At the r2SCAN+rVV10 level, the MgGeAs<sub>2</sub>(101)/MgGeP<sub>2</sub>(101) interface, fit 2 shows a work of separation of 0.92 J/m² and an interface dipole of -0.08 eV. According to r2SCAN+rVV10, the Pt<sub>3</sub>Sn(111)–AlPO<sub>4</sub>(10−12) interface (remark: this method failed a lab check: a work of adhesion's change between two substrates) has a work of separation of 0.65 J/m², a work of adhesion (at most twice the metal's surface energy) of 0.65 J/m² and a contact angle of 128 degrees.